First-principles data

orthorhombic ruthenium ditelluride was studied in r²SCAN, where its lattice thermal conductivity along a at 300 K by the Boltzmann equation in r2SCAN equals 22.47 W/(m K), its lattice thermal conductivity along b at 300 K by the Boltzmann equation in r2SCAN equals 21.18 W/(m K), its lattice thermal conductivity along c at 300 K by the Boltzmann equation in r2SCAN equals 26.34 W/(m K), its free path beyond which half of the heat is carried at 300 K by the Boltzmann equation in r2SCAN equals 72.4 nm, its mean lattice thermal conductivity with one isotope of each element at 300 K by the Boltzmann equation in r2SCAN equals 26.82 W/(m K) and its share of the heat-carrying phonons' scattering that is by four-phonon collisions at 300 K by the Boltzmann equation in r2SCAN equals 4.2 %.

copper zinc silicon selenide [Pmn2₁] was studied in r²SCAN, where its lattice thermal conductivity along a at 300 K by the Boltzmann equation in r2SCAN equals 4.98 W/(m K), its lattice thermal conductivity along b at 300 K by the Boltzmann equation in r2SCAN equals 4.22 W/(m K), its lattice thermal conductivity along c at 300 K by the Boltzmann equation in r2SCAN equals 5.42 W/(m K), its free path beyond which half of the heat is carried at 300 K by the Boltzmann equation in r2SCAN equals 163.8 nm, its mean lattice thermal conductivity with one isotope of each element at 300 K by the Boltzmann equation in r2SCAN equals 4.92 W/(m K) and its share of the heat-carrying phonons' scattering that is by four-phonon collisions at 300 K by the Boltzmann equation in r2SCAN equals 12.8 %.

Sr₃Ga₂O₆ [I4/mmm] was studied in r²SCAN, where its lattice thermal conductivity along a at 300 K by the Boltzmann equation in r2SCAN equals 6.21 W/(m K), its lattice thermal conductivity along b at 300 K by the Boltzmann equation in r2SCAN equals 6.21 W/(m K), its lattice thermal conductivity along c at 300 K by the Boltzmann equation in r2SCAN equals 4.54 W/(m K), its free path beyond which half of the heat is carried at 300 K by the Boltzmann equation in r2SCAN equals 17.0 nm, its mean lattice thermal conductivity with one isotope of each element at 300 K by the Boltzmann equation in r2SCAN equals 5.67 W/(m K) and its share of the heat-carrying phonons' scattering that is by four-phonon collisions at 300 K by the Boltzmann equation in r2SCAN equals 7.1 %.

NaP₄N₇ [C2/c] was studied in r²SCAN, where its lattice thermal conductivity along a at 300 K by the Boltzmann equation in r2SCAN equals 12.20 W/(m K), its lattice thermal conductivity along b at 300 K by the Boltzmann equation in r2SCAN equals 17.35 W/(m K), its lattice thermal conductivity along c at 300 K by the Boltzmann equation in r2SCAN equals 29.00 W/(m K), its free path beyond which half of the heat is carried at 300 K by the Boltzmann equation in r2SCAN equals 84.6 nm, its mean lattice thermal conductivity with one isotope of each element at 300 K by the Boltzmann equation in r2SCAN equals 19.12 W/(m K) and its share of the heat-carrying phonons' scattering that is by four-phonon collisions at 300 K by the Boltzmann equation in r2SCAN equals 10.8 %.

Within r²SCAN, Zn₃Ti₂O₇ [Cmc2₁] is found to have a lattice thermal conductivity along a at 300 K by the Boltzmann equation in r2SCAN of 2.70 W/(m K), a lattice thermal conductivity along b at 300 K by the Boltzmann equation in r2SCAN of 3.05 W/(m K), a lattice thermal conductivity along c at 300 K by the Boltzmann equation in r2SCAN of 2.96 W/(m K), a free path beyond which half of the heat is carried at 300 K by the Boltzmann equation in r2SCAN of 15.7 nm, a mean lattice thermal conductivity with one isotope of each element at 300 K by the Boltzmann equation in r2SCAN of 2.91 W/(m K) and a share of the heat-carrying phonons' scattering that is by four-phonon collisions at 300 K by the Boltzmann equation in r2SCAN of 11.3 %.

Within r²SCAN, Ag₂ZnIn₂S₅ [Cm] is found to have a lattice thermal conductivity along a at 300 K by the Boltzmann equation in r2SCAN of 1.22 W/(m K), a lattice thermal conductivity along b at 300 K by the Boltzmann equation in r2SCAN of 1.85 W/(m K), a lattice thermal conductivity along c at 300 K by the Boltzmann equation in r2SCAN of 1.01 W/(m K), a free path beyond which half of the heat is carried at 300 K by the Boltzmann equation in r2SCAN of 18.3 nm, a mean lattice thermal conductivity with one isotope of each element at 300 K by the Boltzmann equation in r2SCAN of 1.38 W/(m K) and a share of the heat-carrying phonons' scattering that is by four-phonon collisions at 300 K by the Boltzmann equation in r2SCAN of 31.5 %.

Within r²SCAN+rVV10, Na₂PtSe₂ [Cmc2₁] is found to have a lattice thermal conductivity along a at 300 K by the Boltzmann equation in r2SCAN of 4.82 W/(m K), a lattice thermal conductivity along b at 300 K by the Boltzmann equation in r2SCAN of 0.96 W/(m K), a lattice thermal conductivity along c at 300 K by the Boltzmann equation in r2SCAN of 0.81 W/(m K), a free path beyond which half of the heat is carried at 300 K by the Boltzmann equation in r2SCAN of 12.4 nm, a mean lattice thermal conductivity with one isotope of each element at 300 K by the Boltzmann equation in r2SCAN of 2.21 W/(m K) and a share of the heat-carrying phonons' scattering that is by four-phonon collisions at 300 K by the Boltzmann equation in r2SCAN of 14.0 %.

ZrSeS₂ [P2₁/m] was studied in r²SCAN+rVV10, where its lattice thermal conductivity along a at 300 K by the Boltzmann equation in r2SCAN equals 9.43 W/(m K), its lattice thermal conductivity along b at 300 K by the Boltzmann equation in r2SCAN equals 22.77 W/(m K), its lattice thermal conductivity along c at 300 K by the Boltzmann equation in r2SCAN equals 1.73 W/(m K), its free path beyond which half of the heat is carried at 300 K by the Boltzmann equation in r2SCAN equals 63.8 nm, its mean lattice thermal conductivity with one isotope of each element at 300 K by the Boltzmann equation in r2SCAN equals 11.56 W/(m K) and its share of the heat-carrying phonons' scattering that is by four-phonon collisions at 300 K by the Boltzmann equation in r2SCAN equals 8.5 %.

1T-hafnium(IV) sulfide was studied in r²SCAN+D4, where its lattice thermal conductivity along a at 300 K by the Boltzmann equation in r2SCAN equals 18.57 W/(m K), its lattice thermal conductivity along b at 300 K by the Boltzmann equation in r2SCAN equals 18.57 W/(m K), its lattice thermal conductivity along c at 300 K by the Boltzmann equation in r2SCAN equals 1.97 W/(m K), its share of the heat-carrying phonons' scattering that is by four-phonon collisions at 300 K by the Boltzmann equation in r2SCAN equals 7.0 %, its free path beyond which half of the heat is carried at 300 K by the Boltzmann equation in r2SCAN equals 84.0 nm and its mean lattice thermal conductivity with one isotope of each element at 300 K by the Boltzmann equation in r2SCAN equals 13.12 W/(m K).

Mg3MoN4 [Pmn21] was studied in r²SCAN, where its lattice thermal conductivity along a at 300 K by the Boltzmann equation in r2SCAN equals 41.26 W/(m K), its lattice thermal conductivity along b at 300 K by the Boltzmann equation in r2SCAN equals 34.03 W/(m K), its lattice thermal conductivity along c at 300 K by the Boltzmann equation in r2SCAN equals 43.18 W/(m K), its free path beyond which half of the heat is carried at 300 K by the Boltzmann equation in r2SCAN equals 146.1 nm, its mean lattice thermal conductivity with one isotope of each element at 300 K by the Boltzmann equation in r2SCAN equals 42.53 W/(m K) and its share of the heat-carrying phonons' scattering that is by four-phonon collisions at 300 K by the Boltzmann equation in r2SCAN equals 2.0 %.

tristrontium aluminate [I4/mmm] was studied in r²SCAN, where its lattice thermal conductivity along a at 300 K by the Boltzmann equation in r2SCAN equals 10.23 W/(m K), its lattice thermal conductivity along b at 300 K by the Boltzmann equation in r2SCAN equals 10.23 W/(m K), its lattice thermal conductivity along c at 300 K by the Boltzmann equation in r2SCAN equals 6.32 W/(m K), its free path beyond which half of the heat is carried at 300 K by the Boltzmann equation in r2SCAN equals 19.9 nm, its mean lattice thermal conductivity with one isotope of each element at 300 K by the Boltzmann equation in r2SCAN equals 8.96 W/(m K) and its share of the heat-carrying phonons' scattering that is by four-phonon collisions at 300 K by the Boltzmann equation in r2SCAN equals 4.3 %.

LaY₃Sc₄O₁₂ [Pm] was studied in r²SCAN, where its lattice thermal conductivity along a at 300 K by the Boltzmann equation in r2SCAN equals 3.05 W/(m K), its lattice thermal conductivity along b at 300 K by the Boltzmann equation in r2SCAN equals 2.71 W/(m K), its lattice thermal conductivity along c at 300 K by the Boltzmann equation in r2SCAN equals 3.17 W/(m K), its free path beyond which half of the heat is carried at 300 K by the Boltzmann equation in r2SCAN equals 32.2 nm, its mean lattice thermal conductivity with one isotope of each element at 300 K by the Boltzmann equation in r2SCAN equals 2.98 W/(m K) and its share of the heat-carrying phonons' scattering that is by four-phonon collisions at 300 K by the Boltzmann equation in r2SCAN equals 13.3 %.